{"compound": "Ni2Si", "space_group": "Pnma", "system": "P hopping between interstitial positions, relaxed state P sitting on a Si site, Si expelled, highest migration saddle along [010], P surrounded by 5 Ni and 2 Si, host Ni atoms moved off lattice positions", "method": "r²SCAN", "lower vibrational energy ħω of P perpendicular to the migration path (host atoms fixed) [meV]": 43, "ħω of P (stiffer of two modes perpendicular to the path, fixed host) [meV]": 64}